| Compound | Symmetry | System | Method | Result |
|---|---|---|---|---|
| Co2Al2Ge | P-3m1 | - | DFT (r2SCAN) | energy of formation -0.31 eV/atom |
| (33-1)-oriented PtNi2Si6 surface | No. 15 | non-spin-polarized | DFT (r2SCAN) | surface energy 1.11 J/m2 |
| Fe2Sb | No. 129 | - | DFT (r2SCAN) | density 7.92 g/cm³; energy above competing phases 42 meV/atom; cohesive energy 3.92 eV/atom; states at Fermi level 0.40 per eV per atom |
| Rh2HgS4 | No. 164 | - | DFT (r2SCAN) | volume 20.9 Å³/atom |
| BaAgPoF | P4/nmm | - | r2SCAN+rVV10 | density 7.67 g/cm³; energy above competing phases -15 meV/atom; cohesive energy 4.26 eV/atom |
| SrCa3Y2Hf8Cu3Te6 | I4/mmm | compare: mixture | RPBE against the same mixture relaxed again | energy in RPBE above the mixture of its competing phases 39 meV per atom |
| InBi3S6 | No. 160 | - | HSE06+D3 | calculated band gap 1.27 eV |
| ZrGeSi | No. 63 | - | DFT (r2SCAN) | density 6.06 g/cm³; energy above competing phases 24 meV/atom; cohesive energy 5.37 eV/atom; states at Fermi level 0.22 per eV per atom |
| LiNb8O9 | Pmmm | - | DFT (r2SCAN) | density 6.72 g/cm³; cohesive energy 6.57 eV/atom; states at Fermi level 0.266 per eV per atom |
| Lu3BiO6 | Ia-3 | - | DFT (r2SCAN) | energy of formation -3.17 eV/atom |
| TlPd3O4 | Fm-3m | - | hybrid DFT (HSE06) | calculated least direct gap 2.73 eV; calculated band gap with spin-orbit coupling 1.97 eV |
| W7Ge | No. 129 | - | DFT (r2SCAN) | density 17.96 g/cm³; energy above competing phases 31 meV/atom; cohesive energy 7.43 eV/atom; states at Fermi level 0.35 per eV per atom |